DFT results

Calculations on Cd1 Hg1 S1 Te1 in Pmm2, no. 25 with GGA-PBEsol yield an energy of formation of -0.29 eV per atom.

With GGA-PBEsol, we obtain for beta-Zn2V2O7(110) surface in C2/m, no. 12 (15.1 Å film) a surface energy of 0.45 J/m².

With PET-OMat-S (machine-learned potential), we obtain for a C_Ge^× center (site 1 of 2) in C1 Ge2 Si3 in P3m1, no. 156 (24-atom cell, from the pure elements) a defect formation energy of 0.40 eV.

With GGA-PBEsol, we obtain for a neutral Sc vacancy (site 2 of 2) in Sc4InN5 in R-3m (30-atom cell) a mean outward shift of the defect site's first shell of neighbours of 0.160 Å and a largest shift of a host atom of 0.164 Å.

With HSE06, we obtain for Al2 N1 P1(11-20) surface in R3m, no. 160 (8.6 Å film) an electron affinity of 4.01 eV.

With HSE06, we obtain for Ge3 Sn1 Te4(010) surface in Cm, no. 8 (8.4 Å film) a calculated smallest direct gap of 0.906 eV.

Calculations on an In_Al^× center (next to 4 Sb) in Al2 As1 In3 Sb4 in Cm, no. 8 (30-atom cell, from the pure elements) with GGA-PBE (remark: doubtful) yield a defect formation energy of 0.14 eV.

With PBE+D3(BJ), we obtain for phenacite-type Ge3N4(0001) surface (4.6 Å film) an electron affinity of 5.67 eV.